Calculated properties

GGA-PBEsol gives the lanthanum ruthenium lead silicide LaRuPbSi in P2$_{1}$/m a D(E) averaged from about 0.2 eV below to about 0.2 eV above E$_{F}$ of 0.429 states/eV per atom, an arithmetic mean of the Voigt and Reuss shear moduli of 49.71 GPa, a polycrystalline Young's modulus (Hill) of 127.9 GPa, a Poisson's ratio from the Hill-averaged bulk and shear moduli of 0.286, a longitudinal sound speed in the polycrystalline material of 4.290 km/s and a S-wave velocity of the polycrystalline material of 2.348 km/s.
TM predicts that Hf2Ir2Co2GaAl in P-4m2 has a D(E) averaged from about 0.2 eV below to about 0.2 eV above E$_{F}$ of 0.270 states/eV per atom, a spin polarization near the Fermi level of 99.41 % and a largest local spin magnetic moment μ$_{spin}$ of 1.070 Bohr magnetons.
HSEsol gives PtCo$_{3}$Ni intermetallic in R3m (+1.5% uniaxial deformation along [010]) a D(E) averaged from about 0.2 eV below to about 0.2 eV above E$_{F}$ of 0.269 states/eV per atom, a spin polarization near the Fermi level of -11.44 %, a largest local spin magnetic moment μ$_{spin}$ of 2.291 Bohr magnetons, an energy relative to the unstrained structure of -30.04 meV/atom and a uniaxial stress (tension positive) of -1.847 GPa.
GGA-PBEsol predicts that ZrPt6Ag in P4/mmm (-2.4% biaxial strain in the (001) plane) has a D(E) averaged from about 0.2 eV below to about 0.2 eV above E$_{F}$ of 0.784 states/eV per atom, an energy relative to the unstrained structure of 17.80 meV/atom and a mean in-plane stress (negative in compression) of -8.251 GPa.
PBEsol+SOC gives Fe$_{7}$Pt intermetallic in I4/mmm a D(E) averaged from about 0.2 eV below to about 0.2 eV above E$_{F}$ of 0.741 states/eV per atom, a largest local spin magnetic moment μ$_{spin}$ of 2.599 Bohr magnetons and a largest magnitude of the atomic orbital moment μ$_{L}$ of 0.095 Bohr magnetons.
LAK predicts that the lead nickel platinum oxide PbNiPt$_{2}$O$_{6}$ in Cmmm has a D(E) averaged from about 0.2 eV below to about 0.2 eV above E$_{F}$ of 0.399 states/eV per atom.
HSE predicts that Sc3Pd2Zn3Ga in P-6 (remark: doubtful) has a D(E) averaged from about 0.2 eV below to about 0.2 eV above E$_{F}$ of 0.437 states/eV per atom.
HSE predicts that the calcium beryllium germanide Ca$_{3}$BeGe$_{6}$ in Pm has a D(E) averaged from about 0.2 eV below to about 0.2 eV above E$_{F}$ of 0.219 states/eV per atom.